We ran DFT (r2SCAN) on a ZrNb2CN2(10-10) slab (P-3m1) (8.2 Å film) and found that its work function is 4.0 eV.
We ran DFT (PBEsol) on a SrPdZnGa2(100) slab (I-4m2) (6.6 Å film) and found that its work function is 3.5 eV.
When the (101) surface of CeOBiS2 (P4/nmm) (7.8 Å film) is calculated with DFT (PBEsol), the work function is 3.4 eV.
We ran hybrid DFT (HSE06) on a Mg4ZrAg5(110) slab (P4/mmm) (9.0 Å film) and found that its work function is 3.9 eV.
We ran DFT (LDA) on a Fe7GaAl4(10-10) slab (P-3m1) (10.5 Å film) and found that its work function is 4.3 eV.
When a U2Pt2In(100) slab (P4/mbm) (11.5 Å film) is calculated with PBEsol+SOC (remark: not the ground state), the work function is 3.4 eV.
We ran vdW-DF3-opt2 on a Sc5Zn4Al(101) slab (P4/mmm) (13.0 Å film) and found that its work function is 3.8 eV.
When a CoAuIn(11-20) slab (P3m1) (6.7 Å film) is calculated with vdW-DF-cx, the work function is 4.5 eV.
We ran DFT (PBEsol) on a WPt3(10-10) slab (P6_3/mmc) (9.5 Å film) and found that its work function is 5.5 eV.
When a TaNbMo2(110) slab (P4/mmm) (4.5 Å film) is calculated with HSEsol+SOC, the work function is 4.6 eV.
We ran r2SCAN-L on a nanosheet of Pt2Se3Te (Pm) (3 layers) (remark: doubtful) and found that its work function is 4.3 eV.
When the (11-20) surface of Ba2Au2SnAs (P-6m2) (6.9 Å film) is calculated with DFT (PBEsol), the work function is 3.4 eV.
We ran DFT (PBEsol) on a PdAu2Al6(001) slab (Immm) (6.3 Å film) and found that its work function is 4.6 eV.
When a (001) thin film of LaCuIn2 (about 11 Å thick (on the ordered crystal's own axes), with Ga for the outermost In) is calculated with v2-sregTM, the work function is 4.0 eV.
When a Mo2Co3Si4(100) slab (Imm2) (7.7 Å film) is calculated with DFT (r2SCAN), the work function is 4.7 eV.
When a (100) film of Au3SbBi2 (about 14 Å thick ({11-20} on the underlying hexagonal axes)) is calculated with hybrid DFT (HSE06) (remark: doubtful: this k-mesh is coarse for a metal), the work function is 4.3 eV.